Computed values

monoclinic Cs$_{2}$CaHfO$_{4}$ (cesium calcium hafnium oxide) [P2$_{1}$/m, No. 11] by r2SCAN, of the electrons alone, at long wavelengths -> refractive index 1.753, birefringence 0.037
trigonal Hf$_{2}$ZrS$_{6}$ (hafnium zirconium sulfide) [P$\bar{3}$1m, No. 162] by r2SCAN, of the electrons alone, at long wavelengths -> refractive index 2.680, birefringence 0.887
BeIn2Se4 [I-42m] by r2SCAN, of the electrons alone, at long wavelengths -> refractive index 2.587, birefringence 0.025
hexagonal LiTaO$_{2}$ (lithium tantalum oxide) [P6$_{3}$/mmc, No. 194] by r2SCAN, of the electrons alone, at long wavelengths -> refractive index 2.714, birefringence 1.156
chalcopyrite copper aluminum ditelluride by r2SCAN, of the electrons alone, at long wavelengths -> refractive index 2.930, birefringence 0.005; vs expt.: refractive index 3.3 (chalcopyrite)
orthorhombic CsHfF$_{5}$ (cesium hafnium fluoride) [Pnma, No. 62] by r2SCAN, of the electrons alone, at long wavelengths -> refractive index 1.450, birefringence 0.009
monoclinic KNbMoO$_{6}$ (potassium niobium molybdenum oxide) [Cc, No. 9] by r2SCAN, of the electrons alone, at long wavelengths -> refractive index 2.050, birefringence 0.121
tetragonal LiLaTa$_{2}$O$_{7}$ (lithium lanthanum tantalum oxide) [I$\bar{4}$m2, No. 119] by r2SCAN, of the electrons alone, at long wavelengths -> refractive index 2.013, birefringence 0.136
triclinic Ag$_{3}$Pb$_{2}$Mg$_{2}$F$_{11}$ (silver lead magnesium fluoride) [P$\bar{1}$, No. 2] by r2SCAN, of the electrons alone, at long wavelengths -> refractive index 1.786, birefringence 0.044
monoclinic Li$_{2}$(N$_{3}$)Cl [C2/m, No. 12] by r2SCAN, of the electrons alone -> refractive index 1.646, birefringence 0.315
monoclinic LiAl(SO$_{4}$)$_{2}$ (lithium aluminum sulfate) [C2/m, No. 12] by r2SCAN, of the electrons alone, at long wavelengths -> refractive index 1.583, birefringence 0.029
KNa2B3O6 [P21/c] by r2SCAN, of the electrons alone, at long wavelengths -> refractive index 1.528, birefringence 0.104
hexagonal La$_{3}$AgGeS$_{7}$ [P6$_{3}$, No. 173] by r2SCAN, of the electrons alone, at long wavelengths -> refractive index 2.590, birefringence 0.006
orthorhombic Rb$_{3}$Sn$_{2}$F$_{7}$ (rubidium tin fluoride) [Fmm2, No. 42] by r2SCAN, of the electrons alone, at long wavelengths -> refractive index 1.547, birefringence 0.012
rhombohedral Li$_{3}$In$_{3}$Mo$_{2}$O$_{12}$ (lithium indium molybdenum oxide) [R3, No. 146] by r2SCAN, of the electrons alone, at long wavelengths -> refractive index 2.250, birefringence 0.033
rhombohedral Sc$_{2}$(CN$_{2}$)$_{3}$ (scandium carbodiimide) [R32, No. 155] by r2SCAN, of the electrons alone, at long wavelengths -> refractive index 2.087, birefringence 0.770
hexagonal Ba$_{3}$Hf$_{3}$O$_{6}$(BO$_{3}$)$_{2}$ [P$\bar{6}$2m, No. 189] by r2SCAN, of the electrons alone, at long wavelengths -> refractive index 1.910, birefringence 0.042
CaC2-type barium peroxide by PBEsol, of the electrons alone, at long wavelengths -> refractive index 1.917, birefringence 0.067; vs expt.: refractive index 1.85 (at 589 nm, greatest principal value)
brannerite-type MgV2O6 [C2/m] by r2SCAN, of the electrons alone, at long wavelengths -> refractive index 2.160, birefringence 0.375
zircon-type scandium phosphate by r2SCAN, of the electrons alone, at long wavelengths -> refractive index 1.883, birefringence 0.128
monoclinic KNaTiO$_{3}$ (potassium sodium titanium oxide) [C2/c, No. 15] by r2SCAN, of the electrons alone -> refractive index 1.772, birefringence 0.235
orthorhombic AcTaO$_{4}$ (actinium tantalum oxide) [Cmc2$_{1}$, No. 36] by r2SCAN, of the electrons alone, at long wavelengths -> refractive index 2.128, birefringence 0.067
orthorhombic LiTmO$_{2}$ (lithium thulium oxide) [Pnma, No. 62] by r2SCAN, of the electrons alone -> refractive index 1.867, birefringence 0.102
trigonal NiHfS$_{2}$ (nickel hafnium sulfide) [P3m1, No. 156] by r2SCAN, of the electrons alone, at long wavelengths -> refractive index 4.357, birefringence 0.654